Calculations on Co4Pd4PtCu4 in I4/m with BEEF-vdW yield an electronic density of states near the Fermi level (within about 0.4 eV) of 0.975 states/eV per atom, a spin polarization around the Fermi energy of -65.80 % and a maximum spin magnetic moment on a single atom of 1.846 μB.

Calculations on lead metastannate (PbSnO3) in Pnma, No. 62 (at 6 GPa) with PET-OMAD-S (machine-learned potential) yield an enthalpy difference with respect to the Fd-3m structure of -148.3 meV/atom.

With DFT (PBEsol), we obtain for W2Ni6SiGe3 in I4mm, No. 107 (on the lattice of W2Ru6SiGe3) an electronic density of states near the Fermi level (within about 0.4 eV) of 0.677 states/eV per atom.

Calculations on IrNi5 in C2/m, No. 12 (+1.6% uniaxial strain along [001], other dimensions held) with PBEsol+DMFT yield a maximum PM-phase persistent d-shell moment of 0.273 μB, a highest instantaneous on-site magnetic moment of the d electrons of 1.059 μB and a quasiparticle mass renormalisation of 1.703.

Calculations on Sn2CdS3 in Cmmm (Cmmm order) with MACE-MPA-0 (machine-learned potential) yield an isotropic shear modulus μ (Hill approximation) of 19.72 GPa, a Hill Young's modulus EH of 52.92 GPa, a highest zone-center phonon frequency of the computed cell of 209.2 cm-1, a relative energy E_rel (reference: I4/mmm ordering) of 13.78 meV/atom, a Voigt-Reuss-Hill Poisson ratio ν_VRH of 0.342 and a longitudinal sound speed in the polycrystalline material of 3.967 km s⁻¹.

Calculations on Fe2Co3PtNi2 in Cmmm, No. 65 with HISS yield a net spin moment of 1.78 Bohr magnetons per atom.

Calculations on Ta3V2CN4 in P3m1, No. 156 with DFT (r2SCAN) yield an electronic density of states near the Fermi level (within about 0.2 eV) of 0.336 states/eV per atom, an isotropic shear modulus μ (Hill approximation) of 229.6 GPa, a Hill Young's modulus EH of 560.6 GPa, an elastic constant C11 of 624.6 GPa, an elastic constant C12 of 193.0 GPa and an elastic constant C13 of 134.2 GPa.

Calculations on Li3BiSe4 in I4/mmm, No. 139 with DFT (PBEsol) yield an electronic density of states near the Fermi level (within about 0.2 eV) of 0.829 states/eV per atom.

Calculations on Ba2Mo2NO5 in P4/mmm, No. 123 with DFT (r2SCAN) yield an E_form of -2.39 eV per atom.

With v2-sregTM, we obtain for Mn2SiGe in P21 an electronic density of states near the Fermi level (within about 0.2 eV) of 0.487 states/eV per atom, a spin polarization around the Fermi energy of -75.53 % and a maximum spin magnetic moment on a single atom of 1.149 μB.

Calculations on LuInCl6 in C2, No. 5 with HSE06+BSE (remark: doubtful) yield a binding energy of the first direct exciton of 1.213 eV, an energy of the lowest optically active exciton of 4.178 eV and an index of refraction n at a wavelength of 589 nm accounting for electron-hole attraction of 1.900.

Calculations on ZrMoSi in Pnma, No. 62 (-1% biaxial strain in the (100) plane) with DFT (PBEsol) yield an average volume per atom of 16.3 A^3/atom.

Calculations on Sr2SI2 in R-3m, No. 166 with r²SCAN+D3(BJ) yield an average volume per atom of 36.9 A^3/atom.

Calculations on Sc2MnRh3 in Cmmm, No. 65 with optB88-vdW yield an electronic density of states near the Fermi level (within about 0.2 eV) of 0.330 states/eV per atom, a spin polarization around the Fermi energy of 27.20 % and a maximum spin magnetic moment on a single atom of 3.660 μB.

Calculations on ScGe2BiTe5 in P3m1 (-3% biaxial strain in the (0001) plane, other dimensions held) with TASK yield a theoretical smallest valence-to-conduction band gap at the same k-point of 0.550 eV.

With PBEsol+DMFT, we obtain for Ti3TaTl2C2 in P3m1, No. 156 a maximum PM-phase persistent d-shell moment of 0.109 μB, a highest instantaneous on-site magnetic moment of the d electrons of 1.566 μB and a quasiparticle mass renormalisation of 1.085.

With DFT (PBEsol), we obtain for Mn2Hg5Ga in Pbam, No. 55 (remark: not the ground state) a B0 of 61 GPa.

Calculations on Mo3Si5Ge in C2, No. 5 with hybrid DFT (HSE06) yield a theoretical smallest valence-to-conduction band gap at the same k-point of 1.046 eV.

Calculations on TiRhCoGa in F-43m, No. 216 with DFT (r2SCAN) (remark: doubtful: it includes the strain energy of another functional's geometry) yield an E_form of -0.72 eV per atom.

With hybrid DFT (HSE06), we obtain for ScV2 in P6/mmm, No. 191 (+3% biaxial strain in the (0001) plane, other dimensions held) a theoretical energy band gap of 0.00 eV.

With r²SCAN+SOC, we obtain for Rh3Ga in Fm-3m, No. 225 an electronic density of states near the Fermi level (within about 0.2 eV) of 0.822 states/eV per atom, a maximum spin magnetic moment on a single atom of 0.838 μB and a magnitude of the largest atomic orbital magnetic moment of 0.107 μB.

Calculations on CaRh2O6 in P-31m, No. 162 with SCAN yield a spin polarization around the Fermi energy of -98.11 % and a maximum spin magnetic moment on a single atom of 0.926 μB.

With DFT (PBEsol), we obtain for CuCoSb2O7 in C2, No. 5 (at 8 GPa) a theoretical energy band gap of 0.00 eV.

With DFT (PBEsol), we obtain for Ag3CuS2 in I4_1/a, No. 88 (-0.8% biaxial strain in the (001) plane) (remark: doubtful) a hole eff. mass (directional harmonic avg.) of 0.545 mₑ.